{"compound": "hydroxylated (0001) surface of α-Al2O3 at a bridging OH coverage of 15.3 nm⁻²", "system": "band of the bend of OH bonded to two Al (mixed with the bend of OH bonded to two Al and Zn; the 4th highest in wavenumber of 4 such; one mode per cell) at the reacting site after the step O-SiMe3* + ZnEt2 → O-ZnEt* + SiMe3Et (earlier: SiMe3(NMe2) binds at O-H and loses NMe2 as HNMe2), supercell cross-section 1.4 nm²", "method": "r²SCAN+rVV10", "remark": "the product may have lower forms; less sure, as it couples to atoms that were held", "proportion of the band due to the named motion [%]": 47}
{"compound": "one additional S atom incorporated in an amorphous TiN matrix", "system": "single cell, lowest-energy configuration, local environment Ti (2.39, 2.50, 2.53, 2.55, 2.62, 2.71 Å), no ZPE", "method": "r2SCAN meta-GGA", "remark": "not checked against measurements; a site's energy may be too low, if the glass itself settled; a most stable site has a host atom moved to another place, and a lower one may have been missed; a learned potential made the glass", "energy change per atom on dissolving from triplet S2 gas into the most stable site [eV]": -3.45}